{"formula": "γ′-TiCo₃", "case": "neutral missing Co atom (V_Co), cobalt chemical potential at its upper limit", "xc": "r²SCAN", "formation energy of the unrelaxed defect [eV]": 1.79, "net magnetic moment change Δμ [μ_B]": -1.2}
{"formula": "Mg2GeO4", "sg": "Fd-3m", "case": "Sb on Ge's site", "xc": "HSE", "E(+1/0) - E_VBM [eV]": 3.85, "E_CBM - E(+1/0) [eV]": 1.37, "E(0/-1) - E_VBM [eV]": 4.59, "E_CBM - E(0/-1) [eV]": 0.63}
{"formula": "NbCoRuZn", "sg": "F-43m", "case": "(111) surface, ending in half a plane of Co over Zn", "xc": "r²SCAN", "electron work function [eV]": 4.4}
{"formula": "AlSiO₃", "sg": "P3̄1m", "case": "Cl-for-O substitution (Cl_O)", "xc": "DD-RSH-CAM", "E(+1/0) - E_VBM [eV]": 5.77, "E_CBM - E(+1/0) [eV]": 3.00, "E(0/-1) - E_VBM [eV]": 6.36, "E_CBM - E(0/-1) [eV]": 2.41}
{"formula": "wurtzite BeO", "sg": "P63mc", "case": "V on Be's site", "xc": "HSE", "emission FWHM at 300 K for hole capture in charge state 0 [eV]": 0.86}
{"formula": "ordered Hf₀.₅Zr₀.₅O₂", "sg": "Pc", "case": "Ga–Ga defect pair (Ga_Hf–Ga_Hf), alloy with ordered site occupancy", "xc": "HSE", "remark": "some electrons of Ga_Hf–Ga_Hf(-4) may be the host's own", "magnetic moment (q = -4) [μ_B]": 0}
{"formula": "RbLaSiS₄", "sg": "Pnma", "case": "neutral missing Si atom (V_Si), silicon chemical potential at its upper limit", "xc": "r2SCAN+rVV10", "formation enthalpy [eV]": 4.6}
{"formula": "Ba2AgSi", "sg": "R3m", "xc": "r2SCAN+rVV10", "vertical distance between the top and bottom atoms of a layer [Å]": 4.11, "monolayer strain on release from the crystal [%]": 0.0, "bulk interlayer spacing [Å]": 8.44, "shortest interatomic distance between layers [Å]": 5.05}
{"formula": "Sr3B6O11F2", "sg": "P21", "case": "interstitial H, in the growth that favours it most", "xc": "r2SCAN with HSE06 band edges", "energy of defect formation with the Fermi level at the gap centre [eV]": 1.68}
{"formula": "YAlO₃ perovskite", "case": "Eu-for-Y substitution (Eu_Y)", "xc": "r2SCAN with HSE06 band edges", "E(+1/0) - E_VBM [eV]": 0.79, "E_CBM - E(+1/0) [eV]": 6.57, "E(0/-1) - E_VBM [eV]": 4.04, "E_CBM - E(0/-1) [eV]": 3.32}
{"formula": "ScMn2Ga5", "sg": "I4/mmm", "case": "(101) surface, ending in Ga over Mn and, on the other side, ending in Ga over Ga and Mn", "xc": "r²SCAN", "average surface energy of the two slab faces [J m-2]": 1.25, "mean direction-averaged surface stress (tensile positive) [N/m]": 1.0}
{"formula": "hexagonal GaTe", "case": "Sb-for-Te substitution (Sb_Te)", "xc": "HSE", "E(0/-1) - E_VBM [eV]": 0.04, "E_CBM - E(0/-1) [eV]": 0.86}
{"formula": "MnP₂S₈", "sg": "P1̄", "xc": "HSE", "computed band gap energy Eg of the free-standing monolayer [eV]": 1.01}
{"formula": "PbUO₄", "sg": "Pbcm", "case": "U antisite on the Pb site (U_Pb)", "xc": "r2SCAN with HSE06 band edges", "remark": "further charges may be stable", "E(+4/+3) - E_VBM [eV]": 0.78, "E_CBM - E(+4/+3) [eV]": 2.35, "E(+3/+2) - E_VBM [eV]": 1.55, "E_CBM - E(+3/+2) [eV]": 1.59, "E(+2/+1) - E_VBM [eV]": 1.77, "E_CBM - E(+2/+1) [eV]": 1.37}
{"formula": "La₃YO₆", "sg": "Ia3̄", "case": "Y self-interstitial (Yᵢ), optimal growth conditions for forming the defect", "xc": "r2SCAN with HSE06 band edges", "charge-state +3 formation energy (EF at the VB maximum) [eV]": -8.09}
{"formula": "(201̄)-oriented ZrTi₄N surface", "sg": "C2/c", "case": "outermost layer half a layer of N, subsurface ZrTi₄", "xc": "r²SCAN", "electron work function [eV]": 4.3}
{"formula": "BaZn₂(AsO₄)₂", "sg": "P2₁/c", "case": "Cr-for-Zn substitution (Cr_Zn), 4e (0.08, 0.69, 0.06), under optimal growth conditions for forming this defect", "xc": "r2SCAN with HSE06 band edges", "remark": "further charges may be stable", "charge-state -2 formation energy (EF at the VB maximum) [eV]": 10.79}
{"formula": "CuAu-ordered CuAlS₂", "case": "H in an interstitial position (Hᵢ), optimal growth conditions for forming the defect", "xc": "r2SCAN with HSE06 band edges", "energy of defect formation with the Fermi level at the gap centre [eV]": 1.83}
{"formula": "SrY2O4", "sg": "Cmcm", "case": "interstitial H, in the growth that favours it most", "xc": "r2SCAN with HSE06 band edges", "charge-state +1 formation energy (EF at the VB maximum) [eV]": -2.13, "charge-state -1 formation energy (EF at the VB maximum) [eV]": 5.80}
{"formula": "(100)-oriented Sr₃Cu₂Ga₄ surface", "sg": "C2/m", "case": "outermost layer half a layer of Sr, subsurface Ga", "xc": "r²SCAN", "electron work function [eV]": 2.7}
{"formula": "paralstonite Ba₀.₅Ca₀.₅CO₃", "case": "missing O atom (V_O), Wyckoff site 6g, x = 0.19, y = 0.51, z = 0.64, growth conditions minimizing the defect's E_form", "xc": "r2SCAN with HSE06 band edges", "remark": "further charges may be stable", "energy of defect formation with the Fermi level at the gap centre [eV]": 1.96}
{"formula": "Nb₄AlC₃ MAX phase", "case": "dilute Co impurity", "xc": "r²SCAN", "remark": "it replaces Al; with a chemical potential of -0.49 eV for the replaced atom", "heat of solution with respect to the pure elemental solute [eV]": 0.68}
{"formula": "ScAsS₃", "sg": "Pnma", "case": "S self-interstitial (Sᵢ), optimal growth conditions for forming the defect", "xc": "r2SCAN+rVV10 with HSE06 band edges", "remark": "further charges may be stable", "energy of defect formation with the Fermi level at the gap centre [eV]": 1.17}
{"formula": "La3SbO3", "sg": "C2/m", "case": "(100) surface, ending in O over La2Sb, from the bulk band edges", "xc": "r²SCAN", "E_vac − E_CBM [eV]": 1.7}